DFT results

## (2×1)-reconstructed Si(100) carrying one F on every dimer atom, etch step (*Si)2(*SiF)Si• + IF5(g) → (*Si)2(*SiF)SiF + IF4(g) (the dangling bond taking F from IF5), 1.18 nm² cell
HSE06-D3(BJ)//r²SCAN+rVV10 with a CCSD(T) cluster correction results
remark: not checked against measurements
adsorption energy before reaction (negative if bound): -0.49 eV
reaction energy (from the separated reactants to the separated products): -1.60 eV
reaction energy (from the separated reactants to the adsorbed products, before desorption): -2.05 eV
desorption energy of the gaseous product: 0.45 eV

## a-SiO$_2$ (4.1 OH/nm²), etch step (*O)3SiF + MeOH(g) → (*O)2SiF(OCH3) + *OH (MeOH breaking the Si-O back bond), at the Si that starts bonded to F at 1.58, O at 1.60, O at 1.61 and O at 1.63 Å, whose 1.63 Å bond breaks, 1.45 nm² cell
RPBE//r²SCAN+rVV10 results
remark: not checked against measurements; one patch of a glass that a learned potential made; one site of one small amorphous model; the reference surface relaxed to a lower form; the surface is metastable, as it has a lower form
adsorption energy before reaction (negative if bound): -0.08 eV
reaction energy (from the separated reactants to the product): -0.81 eV